DFT results

1. Pb(O2)Br2 (C2/m): HSE06 theoretical electronic band gap 3.57 eV
2. KPb2CeBr8 (P2/m): HSE06 theoretical electronic band gap 3.92 eV
3. Ca6Al2N (I4/mmm): r²SCAN theoretical electronic band gap 0.00 eV
4. Cs2NpPu2Se6 (C2/m): HSE06 theoretical electronic band gap 1.76 eV
5. ordered Mg0.5Zn0.5O (P3m1): HSE06 theoretical electronic band gap 3.54 eV; vs expt.: Mg0.5Zn0.5O (alloy): band gap 4.5 eV (film)
6. Ba2PN3 (Cmce): r²SCAN theoretical electronic band gap 1.79 eV
7. CoTiTeO6 (P-31c): r2SCAN+U theoretical electronic band gap 2.65 eV
8. BeCr2Se4 (Fd-3m): HSE06 theoretical electronic band gap 1.49 eV